Calculated properties

Q: What does PBEsol ΔSCF on HSE06 geometries give for a Si atom (bonded to 1 O at 1.61 Å and 3 Si at 2.33 Å; bonded to the added O; 6.4 Å into the Si from the interface) at interstitial O (charge 0; 7.9 Å into the Si from the interface) in a stack of SiO2 on Si(110) (remark: atoms' shifts narrowly missed their lab check; one small model of the interface; the frozen core made Si's shifts 12% too large in test molecules)?
A: The Si 2p chemical shift relative to the same atom in the absence of the defect is 0.51 eV, the contribution of initial-state effects to the silicon 2p XPS shift compared with the same atom without the defect is 0.21 eV and the screening part of the defect-induced Si 2p core-level shift (same atom, with vs. without the defect) is 0.30 eV.

Task: estimate the HSE06 ΔSCF on r2SCAN geometries result for a Zn atom (neighbours O at 1.88, 1.92, 2.03 and 2.06 Å; nearest metal Zn at 2.82 Å; 2.57 Å from the defect) at interstitial H (charge +1; as a hydroxyl; nearest metals Zn at 2.3 Å, Zn at 2.4 Å, In at 2.5 Å, Zn at 2.5 Å and Zn at 2.6 Å) in amorphous indium-zinc oxide (1:2 In:Zn) (remark: not checked against measurements; a learned potential made the glass; without the cell's charged background, about 0.2 eV higher per unit of positive charge).
Answer: Zn 2p chemical shift in binding energy, referenced to the average of all Zn sites in the defect-free film 0.27 eV

Task: estimate the r2SCAN on HSE06 geometries result for a defect pair of a La dopant on a Hf site and a vacant O site in ordered Hf0.5Zr0.5O2 in No. 7 (polar orthorhombic phase, Hf and Zr in alternate (001) planes, charge 0, spin 1/2, on the O site with 2 Hf and 1 Zr at a mean 2.11 Å, about C1 symmetry, nucleus: Zr with 6 O at 2.04 to 2.23 Å, with the most spin) (remark: the isotropic part lacks core polarization; in a test radical the isotropic part was over 25% off the all-electron value).
Answer: ⁹¹Zr dipolar hyperfine term T (A∥ = a_iso + 2T) -14.0 MHz

Task: estimate the LAK on r2SCAN geometries result for an O atom (bonded to 3 Ga; to 2 Ga and 1 Zn without the defect; 2.67 Å from the defect) at interstitial H (charge -1; as H on metal; nearest metals Ga at 1.5 Å, Zn at 2.2 Å, Ga at 2.7 Å, Ga at 3.0 Å and Ga at 3.3 Å) in amorphous gallium-zinc oxide (5:1 Ga:Zn) (remark: such values missed their lab check; a learned potential made the glass; usually not the lowest form at this charge; includes a lasting rearrangement of the glass; the sign means little, as η is near 1).
Answer: electric quadrupole coupling constant C_Q of the O-17 nucleus 5.05 MHz

Q: What does r2SCAN molecular dynamics give for the recoil ejection of Ge from the surface of Ge(100)-(2×1), with one Cl on each dimer atom (kick along the outward normal to the Ge atom, which has 4 Ge-Ge bonds to the surface and lies 3.28 Å below the highest atom, 1.28 nm² cell at 0 K) (remark: not checked against measurements)?
A: The outward E_kin of Ge after escape (estimate for 10.42 eV recoil) is 0.07 eV.

Q: What does HSE06 ΔSCF give for an O atom (bonded to 2 Si at 1.60 to 1.64 Å with an angle of 123°; 3.5 Å from the defect's centre; 5.9 Å into the amorphous SiO2 from the other interface) at an O vacancy (charge 0; 5.7 Å into the amorphous SiO2 from the interface) in a stack of atomistic model 2 of the all-amorphous SiO2-on-InGaZnO4 stack (remark: atoms' shifts narrowly missed their lab check; one small model of the interface; includes this model's interface dipole)?
A: The O 1s chemical shift from the average binding energy in the bulk-like region of the amorphous InGaZnO4 in the absence of the defect is 1.37 eV.

Q: What does r²SCAN give for an O atom (bonded to 1 In and 3 Zn; 3.12 Å from the defect) at interstitial H (charge +1; as a hydroxyl; nearest metals Zn at 2.2 Å, Zn at 2.5 Å, In at 2.7 Å, In at 2.8 Å and Zn at 2.8 Å) in amorphous indium-zinc oxide (1:3 In:Zn) (remark: not checked against measurements; a learned potential made the glass; without the cell's charged background, about 0.2 eV higher per unit of positive charge; with the core hole its sign may differ)?
A: The initial-state contribution to the O 1s binding energy shift from the average over O atoms in the defect-free film is 0.65 eV and the initial-state O 1s core-level shift (CLS) from the same atom's binding energy in the pristine structure is 0.17 eV.

Task: estimate the optB88-vdW//rev-vdW-DF2 result for SiCl3/Rh(100) (remark: the same calculation in rev-vdW-DF2 missed its lab check; some starts fell apart, so it may be short-lived).
Answer: E_form (ref. HCl(g), SiH4(g), H2(g)) -4.45 eV

Task: estimate the r²SCAN result for a Ga atom (bonded to 4 O; 3.21 Å from the defect) at an O vacancy with one H 2.2 Å away (charge -1; as H on metal; the missing O was bonded to 3 Ga; the metals nearest to the vacant site are Ga at 1.6 Å, Ga at 1.6 Å, Ga at 2.5 Å, Ga at 3.2 Å and Ga at 3.3 Å) in a-In–Ga–Zn–O with cation ratio In:Ga:Zn = 1:3:2 (remark: not checked against measurements; a learned potential made the glass; metals trap two of the electrons, and in HSE06 such forms are almost never as stable as charge +1; without the cell's charged background, about 0.2 eV higher per unit of positive charge; with the core hole its sign may differ).
Answer: initial-state contribution to the Ga 1s binding energy shift from the average over Ga atoms in the defect-free film -0.14 eV and initial-state Ga 1s core-level shift (CLS) from the same atom's binding energy in the pristine structure -0.12 eV

Q: What does DD-RSH-CAM give for Ag on Al's site in YAl3N4 in Cm (an ordered alloy, on the 2a site with 4 N neighbours at a mean 1.96 Å) (remark: a further charge may be stable)?
A: The minimum stable charge q_min is -2 e.

Q: What does PBEsol on r2SCAN geometries give for vacancy-mediated Au diffusion in molybdenum monocarbide in No. 187 (on the Mo sublattice, in a pair with one Mo vacancy) (remark: not checked against measurements)?
A: The solute–vacancy binding enthalpy at 0 K (positive when the pair is bound) is 1.06 eV.

Q: What does harmonic transition-state theory on r2SCAN+rVV10//rev-vdW-DF2 give for the dissociation of Si2Cl6* into SiCl2SiCl3* and Cl* on the Si-terminated C54 TiSi2(111) surface precovered with 13.2 F atoms/nm² (1.36 nm² surface supercell) (remark: the same calculation in rev-vdW-DF2 missed its lab check on clean surfaces' barriers; the layer has a lower arrangement that the search missed; the surface itself rearranges; counts from the reactant's rearranged layer; the top may be too high, as its layer is in a higher form than the reactant's; the search may have missed a lower arrangement of the layer; may include a further rebuilding of the surface; the layer is metastable; the barrier may be too low, as DFT didn't follow the whole path; may be too fast, as any rise to the separated fragments isn't counted)?
A: The base-10 logarithm of the reaction probability per incident gas molecule at 300 °C, if not blocked by the layer is -11.5.

Q: What does binary-encounter-Bethe (BEB) theory on G0W0 levels//ωB97X-D3(BJ) give for gaseous CFCl2I (name: dichlorofluoroiodomethane) (remark: not checked against measurements)?
A: The total ionization cross section at an incident electron energy of 100 eV is 13.7 Å², the total ionization cross section at an incident electron energy of 200 eV is 10.8 Å², the total ionization cross section at an incident electron energy of 500 eV is 6.27 Å² and the total ionization cross section at an incident electron energy of 1000 eV is 3.79 Å².

Q: What does HISS give for near-interfacial O_i defect in an a-HfO2/a-InGaZn4O7 stack (at a depth of 2.4 Å in amorphous HfO2 from interface 1, bonded to 3 Hf + 1 O for q = +2 and to 4 Hf for q = -2) (remark: one site in one model; includes a wider rearrangement of the stack; the defect moves or rebonds away from this site; not converged with the cell's size; the same calculation in HSE06 missed its lab check)?
A: The defect level (0/-2) above EV of a-InGaZn4O7 is 2.73 eV.

Q: What does B3LYP-D4/C-PCM give for SiF3-N(CH3)2 in water (bond at the dash intact, prior to any attack)?
A: The interatomic distance r(Si-N) for the bond to the departing group is 1.660 Å.

Task: estimate the PBEsol ΔSCF on r2SCAN geometries result for a defect pair of a Li dopant on a Ga site and Li in an interstitial position in beta-gallium oxide (charge -1, on the Ga site with 6 O at 1.94 to 2.08 Å, atom: Li with 4 O at 1.80 to 1.99 Å, 1 Li at 2.16 Å and 1 Ga at 2.33 Å, part of the defect) (remark: such values missed their lab check, which had only other elements).
Answer: Li 1s binding energy minus that of lithium substituting for gallium in charge state -2 0.55 eV

Q: What does RPBE on r2SCAN geometries give for a substitutional Cr atom in tantalum in No. 136 (most stable of the symmetry-inequivalent sites)?
A: The Cr site moment, m(Cr) is 0 Bohr magnetons.

Task: estimate the LAK with a full core hole on r2SCAN geometries result for an O atom (of a hydroxyl; neighbours Zn at 2.04 Å (which has 4 O), Zn at 2.08 Å (4 O), Zn at 2.15 Å (4 O); H at 0.983 Å; 0.98 Å from the defect) at interstitial H (charge +1; as a hydroxyl; nearest metals Zn at 2.4 Å, Zn at 2.5 Å, Zn at 2.5 Å, Ga at 3.0 Å and Zn at 3.0 Å) in amorphous gallium-zinc oxide (1:1 Ga:Zn) (1 eV broadening, energies calibrated against the measured ZnO peak) (remark: such values missed their lab check; a learned potential made the glass).
Answer: O K-edge absorption onset at a cross section of 0.25 Mb 533.85 eV, centre of gravity of the oxygen K-edge X-ray absorption spectrum over 528–548 eV 539.02 eV and energy of the sole O K-edge XANES peak 537.0 eV

Q: What does RPBE//r2SCAN+rVV10 give for the etch step (*Si)2(*SiCl)SiCl → the surface without it + SiCl2(g) (SiCl2 leaving, with its neighbour's Cl; doped with As; As in place of a subsurface Si, two bonds from the site) on Si(100)-2×1 with the dangling bond of every dimer atom saturated by one Cl (1.18 nm² supercell) (remark: r2SCAN+rVV10 missed its lab check on barriers; a state is metallic, and so sensitive to the k-mesh; for the first to leave a perfect terrace; for very heavy doping, and the dopant's effect is uncertain by about 0.1 eV; the products lie above the transition state; the saddle covers only part of the step)?
A: The energy barrier is 1.80 eV and the largest forward energy span between any two states of the reaction profile, including desorption is 3.39 eV.

Task: estimate the rev-vdW-DF2 result for the elementary step CH3CH2I* → C2H5* + I* on the Ru(0001) surface precovered by 1.9 chd nm⁻² (1.59 nm² cell, chd: 1,3-cyclohexadiene) (remark: this method missed its lab check on clean surfaces' barriers; any barrier to entering the layer is left out; further bonds break past the saddle).
Answer: transition-state level on the energy profile, with the gas-phase reactant as zero -1.10 eV

Task: estimate the r2SCAN with a full core hole result for an O atom (neighbours Ga at 1.83 Å (which has 4 O), Zn at 2.07 Å (4 O), In at 2.16 Å (6 O), In at 2.29 Å (6 O)) in a-In–Ga–Zn–O with cation ratio In:Ga:Zn = 1:1:2 (pristine structure from quench run 8, 1 eV line broadening, absolute energy scale set by the measured peak of ZnO) (remark: not checked against measurements; a learned potential made the glass).
Answer: oxygen K-edge photoabsorption cross section at peak 1 of 4 1.11 Mb, σ_peak (O K-edge, 2nd of 4 peaks) 1.23 Mb, O K-edge absorption cross section at the 3rd of 4 peaks 0.57 Mb and oxygen K-edge X-ray absorption cross section at peak 4 of 4 0.33 Mb

Task: estimate the PBEsol ΔSCF on r2SCAN+rVV10 geometries result for a C atom (in C11H19O2; bonded to 3 H and C; one of 6 alike) of reacted 2,2,6,6-tetramethyl-3,5-heptanedione (enol) (split into C11H19O2 (on Mo) and H (on O)) on Mo(110)-(2×1) with 0.5 ML of O in threefold hollow sites (areal coverage of 0.55 per square nanometer) (remark: its lab check passed, but had no case like this; other products may be lower).
Answer: C 1s BE (vs. EF, one-point calibration to experiment) 284.82 eV

Task: estimate the HSEsol result for a defect pair of an Y dopant on a Zr site and an Y dopant on a Zr site in zircon (ZrSiO4) (global-minimum configuration found for each charge state) (remark: the spin is unsure; the supercell may bias an open shell's anisotropy; not checked against measurements).
Answer: lowest eigenvalue of the elastic dipole tensor in charge state 0 (positive for lattice expansion) 20.9 eV, median of the three elastic dipole tensor eigenvalues for the defect with charge 0 (positive when the crystal tends to expand) 24.3 eV and largest principal value of the elastic dipole tensor in charge state 0 (positive for lattice expansion) 29.3 eV

Task: estimate the binary-encounter-Bethe (BEB) theory on Hartree-Fock orbitals with an ωB97M-V threshold result for gaseous NFCl2 (name: dichlorofluoroamine) (remark: this method missed its lab check).
Answer: maximum total electron-impact ionization cross section 8.25 Å²

Task: estimate the HSE06//r2SCAN+rVV10 result for the removal of one surface atom as InBr(g) on clean InP(110) surface after uptake of 2.7 Br atoms/nm² (surface unit cell of 1.47 nm²) (remark: not checked against measurements; a rebuilt layer, which a real surface needn't reach; an upper bound).
Answer: removal energy at the easiest site found, with any ligands taken from the surface 2.27 eV

Task: estimate the PBEsol ΔSCF on r2SCAN+rVV10 geometries result for an F atom (in ClF; bonded to Cl, and to Hf of the surface) of reacted ClF3 (split into ClF2 (on Hf) and F (on Hf)) on a-HfO2 with F coverage of 6.7 nm⁻² (areal coverage of 0.84 per square nanometer) (remark: not checked against measurements; one small patch, and a learned potential made the glass; the surface is metastable, as it has a lower form; other products may be lower; less sure, as electrons probably drifted into a level that the hole pulls down).
Answer: EB(F 1s) minus mean EB of the 3 F bonded to Cl in gaseous ClF3 -2.22 eV

Task: estimate the DD-PBE0 on HSE06 geometries result for a Tc dopant on an Al site in alpha-alumina (charge +3, spin 1/2, about C1 symmetry, nucleus: Al with 6 O at 1.79 to 2.11 Å, 2.91 Å from the atom with the most spin) (remark: the isotropic part lacks core polarization).
Answer: ²⁷Al Fermi contact coupling A_iso 16.4 MHz and ²⁷Al anisotropic hyperfine constant b (A∥ = a + 2b) 1.73 MHz

Q: What does rev-vdW-DF2 give for RuCl2(CO)3 adsorbed on H-precovered (13.0 nm⁻²) Al-terminated RuAl(100) (1.07 nm² surface supercell) (remark: this method missed its lab check on clean surfaces; the layer rearranges into a higher form than its reference, and a lower one may exist; it may split as it lands)?
A: The adsorption energy, with more negative values meaning stronger binding is -4.79 eV.

Q: What does harmonic transition-state theory on optB88-vdW//rev-vdW-DF2 give for Al(CH3)2Cl* → Al(CH3)2* + Cl* on Al/Ir-terminated IrAl(110) with 7.8 Cl/nm² preadsorbed (1.02 nm² surface supercell) (remark: the same calculation in rev-vdW-DF2 missed its lab check on clean surfaces' barriers; the layer rearranges into a higher form than its reference, and a lower one may exist; no saddle was found on the path; may be too fast, as any rise to the separated fragments isn't counted)?
A: The base-10 logarithm of the reaction probability per incident gas molecule at 300 °C, if not blocked by the layer is -24.9.

Task: estimate the ωB97X-D3(BJ) result for the transition state of the gas-phase protolysis Nb((CH3)3CN)(N(CH3)2)3 + CH3CH(CH3)OH → Nb(CH3CH(CH3)O)((CH3)3CN)(N(CH3)2)2 + HN(CH3)2 (reaction path with 2S+1 = 1).
Answer: forming H–N bond length 1.40 Å and Mayer bond order of the forming H-N bond 0.29

Q: What does PBEsol ΔSCF on r2SCAN+rVV10 geometries give for a Cl atom (bonded to W) of intact adsorbed WOCl4 on bare Ir(111) (coverage 0.98 per nm²) (remark: not checked against measurements; partly dissociated, with a bond stretched by over 18%; at best metastable, as a reacted form is lower; a charge-transfer final state, so the main line may lie higher)?
A: The Cl 2p3/2 BE shift (after adding the work function of the surface without adsorbates, reference: Cl attached to W in WOCl4 vapor) is -2.23 eV.

Task: estimate the r2SCAN+rVV10 on rev-vdW-DF2 geometries result for an ordered monolayer of the amine C10H6F17N (R-NH2 → RNH2*, R = 1H,1H,2H,2H-perfluorodecyl) on bare wurtzite ZnO(10-10) (remark: not checked against measurements; a small difference, which magnifies errors).
Answer: grafting energy per additional molecule between grafting densities of 1.99 and 2.39 nm⁻² (negative = favourable) -2.5 eV and grafting energy per additional molecule between grafting densities of 2.39 and 2.98 nm⁻² (negative = favourable) -2.0 eV